Ba6PdAg [P-31c]; DFT (r2SCAN); on-site magnetic moment m_Ag: -0.04 Bohr magnetons
NaAmW2O8 [I-4]; DFT (r2SCAN); on-site magnetic moment m_Am: 5.51 Bohr magnetons